DFT results

- monoclinic Hf3ZrN (space group Cm), As in dilute solid solution: r²SCAN dissolution energy of arsenic -0.08 eV, heat of solution of arsenic at its solubility limit 3.18 eV, volume change per As solute atom -8.3 Å³